First-principles data

Compound; Symmetry; System; Functional; Remark; Result
amorphous In-Ga-Zn oxide (In:Ga:Zn = 3:1:2); -; O atom (neighbours Zn at 1.93 Å (which has 5 O), In at 2.12 Å (5 O), In at 2.14 Å (6 O), In at 2.36 Å (6 O)), defect-free, quenched sample 7, 1 eV broadening, energy scale calibrated to ZnO's measured peak; r2SCAN with half a core hole; "such values missed their lab check; a learned potential made the glass"; "leading-edge position of the O K-edge XAS at σ_abs = 0.25 Mb 531.58 eV; centroid energy of the O K-edge absorption spectrum between 528 and 548 eV 538.77 eV; position of the 1st of 4 absorption peaks at the O K edge 533.2 eV; energy of the 2nd of 4 peaks in the O K-edge XANES 535.0 eV; energy of the 3rd of 4 peaks in the O K-edge XAS spectrum 539.4 eV; energy of the 4th of 4 peaks in the oxygen K-edge X-ray absorption spectrum 546.8 eV"
interstitial Ir atom in organosilicate glass (SiCOH) with one methyl per three Si atoms; -; charge state 0, averaged over cells; r²SCAN; the glass is a bond-switching model; "Bader atomic charge of Ir at the migration starting point -0.27 e; total magnetization at the starting point of the migration path 1 μ_B; shortest interatomic distance to Ir in the initial state of migration 1.70 angstrom; E_strain(IS) of the amorphous host, migration 6.99 eV"
cluster of 3 Bi atoms on a single layer of 1T-PtSe2; -; most stable configuration found, no reaction with the surface; GGA-PBEsol; the same calculation in r2SCAN+rVV10 missed its lab check; "E_b/n relative to isolated adatoms (positive = attractive) 1.33 eV; dissociation energy for loss of one atom as an isolated adatom 2.00 eV; E_b = (E_slab + n E_atom − E_cluster/slab)/n 2.21 eV"
Al2O3(0001) (α phase, clean surface); -; "C atom (in C2H6ClSi; bonded to 3 H and Si; C-Si 1.83 Å) of reacted SiMe2Cl2 (split into C2H6ClSi (on O) and Cl (on Al)), surface concentration Γ = 0.73 nm⁻²"; r2SCAN on r2SCAN+rVV10 geometries; other products may be lower; "net Bader charge of the carbon atom in the ground state -0.83 e; QTAIM charge of C in the presence of the core hole, including the hole's charge -1.47 e; change in adsorbate Bader electron population from the ground state to the core-hole state (overestimates electron transfer) 0.10"
monoclinic HfO2; #14; phosphorus substituting for oxygen, Wyckoff position 4e, coordinated by 3 Hf and 1 O at an average distance of 2.19 Å; r2SCAN with HSE06 band edges; "a charge may not be stable; the host's gap may be too narrow; the carriers probably lie mostly on the host's atoms; this method missed its lab check"; "E(-3/-1) - E_VBM 5.64 eV; E_CBM - E(-3/-1) 0.04 eV"
bare m-ZrO2(-111) surface; -; ordered monolayer of the sulfonic acid C10H5F17O3S (R-SO3H → RSO3* + H*, R = 1H,1H,2H,2H-perfluorodecyl, H* on a surface anion); optB88-vdW on rev-vdW-DF2 geometries; "not checked against measurements; a small difference, which magnifies errors"; differential reaction energy per molecule from 2.25 to 3.38 molecules/nm² (negative = favorable) -3.4 eV
h-BN; #194; silicon substituting for boron next to silicon substituting for boron, at the measured lattice, charge +1, spin 1/2, about C1 symmetry, nucleus: N with 1 B at 1.43 Å and 2 Si at 1.65 to 1.71 Å, 1.71 Å from the atom with the most spin; r2SCAN on HSE06 geometries; -; "quadrupolar coupling constant C_Q for nitrogen-14 -1.80 MHz; Voronoi spin population of the atom 0.077 electrons"
AlCu3; #59; isolated 0.64 nm thick (010) slab, with a the shorter of a and b, 5 atomic layers, both terminations Al/Cu; PBEsol on rescaled r2SCAN geometries; this method missed its lab check on elements' work functions; WF 4.50 eV
an O vacancy in amorphous In-Hf-Zn oxide (In:Hf:Zn = 3:1:2); -; mean over sites; r²SCAN; "a learned potential made the glass; not checked against measurements; the RPA puts such levels lower in energy; some of its traps are shallow in r2SCAN, and may ionise in a larger cell; leaves out sites that trap nothing; at some sites another trap is over 1 eV lower"; "E_CBM - E(0/+2) -0.49 eV; depth of the ε(+2/0) transition level below the CBM, after any downhill hop at each charge -0.58 eV; +2/0 transition level below the conduction band, with both charges kept at one site -0.09 eV"
reactant complex of the gas-phase oxidative addition Ir(C2H4)(acac) + HI → IrH(C2H4)(acac)I; -; "singlet; acac: acetylacetonate"; ωB97X-D3(BJ); -; "iodine–hydrogen distance for the bond that the reaction cleaves 1.62 angstrom; Mayer bond order for the iodine–hydrogen bond that undergoes cleavage in the reaction 0.93; iridium–iodine distance for the bond that the reaction forms 2.54 angstrom; Ir-I MBO (bond formed on reaction) 0.73; iridium–hydrogen distance for the bond that the reaction forms 3.33 angstrom; Ir-H MBO (bond formed on reaction) 0.03"
the reaction (CH3)2NNH2* → N(CH3)2* + NH2* on Mo(110) precovered with 2.9 (CH3)3CN per nm²; -; 1.75 nm² cell; r2SCAN+rVV10//rev-vdW-DF2; "the same calculation in rev-vdW-DF2 missed its lab check on clean surfaces' barriers; the clean surface's cell may differ in width"; ΔΔE_TS (covered − clean, each vs. gas phase) 1.28 eV
Lu2Ni2In; Cmmm; with the a axis shorter than b; TASK; not checked against measurements; "Sharvin conductance per unit area through the (111) plane 0.684 ×10¹⁵ S/m²; average Sharvin conductance per unit area over all plane orientations 0.569 ×10¹⁵ S/m²"